Computed values

La3AsTe3 (P213, no. 198) / r2SCAN+rVV10 / Wulff-averaged surface energy: 0.79 J m-2 / flatness of the equilibrium crystal shape: 1 / elongation of the Wulff shape: 1 / Wulff shape sphericity Ψ: 0.98 / formation energy E_f of 5 nm NPs: -1.666 eV atom⁻¹
GaTaHf2C2 (P-3m1, no. 164) / r2SCAN / Wulff-averaged surface energy: 1.77 J m-2 / flatness of the equilibrium crystal shape: 1 / elongation of the Wulff shape: 1 / Wulff shape sphericity Ψ: 0.84 / formation energy E_f of 5 nm NPs: -0.597 eV atom⁻¹
tetragonal β-Bi2O3 / r2SCAN / Wulff-averaged surface energy: 0.38 J m-2 / surface area fraction of the dominant form on the equilibrium crystal shape: 53 % / flatness of the equilibrium crystal shape: 1.12 / elongation of the Wulff shape: 1 / Wulff shape sphericity Ψ: 0.93 / formation energy E_f of 5 nm NPs: -1.222 eV atom⁻¹
NaTaO6S (I4/mcm, no. 140) / r2SCAN / Wulff-averaged surface energy: 0.41 J m-2 / surface area fraction of the dominant form on the equilibrium crystal shape: 76 % / flatness of the equilibrium crystal shape: 1 / elongation of the Wulff shape: 1.62 / formation energy E_f of 5 nm NPs: -2.197 eV atom⁻¹